Calculated properties

| Compound | Case | Method | Remark | Result |
|---|---|---|---|---|
| hydrogen-terminated InN(000-1) surface | reaction Ga(C2H5)3(g) + H* → Ga(C2H5)2* + C2H6(g) (exchange with a surface group; the molecule's C atom bonds to the surface group's H atom, and the rest of the molecule stays on the surface) at a surface N atom, H on three top atoms in four, 1.30 nm² cell | r2SCAN+rVV10 | not checked against measurements | activation barrier (from the adsorbed state) 1.42 eV; transition-state energy (relative to the separated reactants) -0.57 eV; reverse barrier (from the adsorbed products) 0.69 eV |
| the reaction TaCp(NH)* → TaCpN* + H* on N-terminated ε-TaN(10-11) | - | rev-vdW-DF2 | this method missed its lab check; the barrier may be too low, as DFT didn't follow the whole path | activation barrier from the adsorbed reactant 0.69 eV |
| α-tin monoxide | Ce_Sn center | r2SCAN+rVV10 | - | unpaired electrons (charge +1) 1; local moment on the Ce atom (charge +1, in its PAW sphere) 0.96 μB |
| Zn_Al defect near the interface between amorphous Al2O3 and the amorphous In3GaZn2O8 beneath it | 4.8 Å into the amorphous Al2O3 from interface 2, at a site bonded to 5 O | HSE | one site in one model | net spin moment (charge state -1) 0.00 μB; length of the Zn atom's shortest bond, to O (charge state -1) 1.913 Å; intrinsic atomic orbital (IAO) charge of the Zn atom (charge state -1) 1.57 e |